Ti₂HfSb [P4/mmm] by MS-PBEl -> density of states within about 0.2 eV of the Fermi level 1.119 states/eV per atom, mean Fermi velocity 2.477 10⁵ m/s
scheelite CaWO₄ by DFT-PBEsol -> theoretical band gap 4.09 eV